tetragonal (P42/nmc) ZrO2 with Ba on 3.12% of the cation sites and compensating vacancies on 1.56% of the O sites (clamped to the polar phase's (001) plane at -1% biaxial strain, in its own lowest orientation, one quasi-random Zr31BaO63 cell) was studied in GGA-PBEsol (remark: the same calculation in r2SCAN+rVV10 missed its lab check), where its energy relative to the polar Pca21 film equals 28.1 meV per formula unit.